Simulation summary

[AK13] Li12As2BiP (Imm2), -1.2% uniaxial strain along [010] (remark: doubtful): hole eff. mass (directional harmonic avg.) = 0.520 m₀